At the r²SCAN level, Al-terminated θ-CuAl2(110) with 4.3 Cl atoms per nm², deposited at random and annealed (mean of 2 samples, cut with its top layer 1.35 Å above the next (Al) layer, termination variant 1, 163 Å² surface cell) shows a mean Al-Cl bond length between added atoms and substrate of 2.35 angstrom.